crystal, symmetry, system, functional, remark, calculated E_g [eV]
CaLa3InSnGe4, Pm, -, BEEF-vdW, -, 0.00
Ti2Ga5, P4/mbm, "(100) surface, 18.1 Å film", HSE06, -, 0.00
(100)-oriented Li3UO4 surface, "I4/mmm, tetragonal", 6.7 Å film, HSE06, doubtful: the result may owe much to the strain of another method's geometry, 1.16
(010)-oriented GaAlS3 surface, "Pnma, orthorhombic", 7.1 Å film, LDA, -, 2.50
Ge2SeTe, "R3m, rhombohedral", "2D form, 1 layer", vdW-DF-cx, -, 0.71
(11-20)-oriented CaYCu2Ge2 surface, "P-3m1, trigonal", 4.2 Å film, PBEsol, -, 0.00
(100)-oriented Au2Cu8Si surface, "C2/m, monoclinic", 12.7 Å film, PBEsol, -, 0.00
(010)-oriented Sc6ZnAl5 surface, "Cmmm, orthorhombic", 21.2 Å film, LDA, -, 0.00
Pd2Te3, R-3m, "(11-20) surface, 4.0 Å film", PBEsol, -, 0.00
(010)-oriented CaMg2Cu2 surface, "C2/m, monoclinic", 8.1 Å film, rev-vdW-DF2, -, 0.00
(11-20)-oriented Bi2SbTe surface, "R-3m, rhombohedral", 13.8 Å film, HSE06, -, 0.00
Zr6Al2P, P-62m, "(10-10) surface, 6.5 Å film", HSE06, -, 0.00
(100)-oriented Ba2CdBi2 surface, "Cmc21, orthorhombic", 10.0 Å film, HSEsol, -, 0.74
(100)-oriented CaRuCuSi2 surface, "I-4m2, tetragonal", 6.0 Å film, HSE03, -, 0.00
LaPbO2Cl, "P21/m, monoclinic", -, HSE06, -, 4.24
(010)-oriented Y2IrNi surface, "P21/m, monoclinic", 6.1 Å film, HISS+SOC, -, 0.00